First-principles data

PtRhTiZn (space group #119), (100)-oriented surface, thickness t = 10.0 Å
functional: HSE06 hybrid DFT
density of states within about 0.2 eV of the Fermi level: 0.557 states/eV per atom

AlGaS2Te (space group #8)
functional: r2SCAN meta-GGA
volume: 25 Å³/atom

Co2HfSi2 (space group #139), Co-site Sb, 1/10 substitution
functional: rev-vdW-DF2
remark: doubtful: it includes the strain energy of another functional's geometry
substitution energy: 4.5 eV

Pb8S3Se3Te2 (space group #10)
functional: PET-MAD-S 1.6 (machine-learned potential)
remark: doubtful: the cell and its end members may not have kept one structure
energy of mixing from Pb8Se3Te5 and Pb8Se3S5 in the P2/m structure: 34.69 meV/atom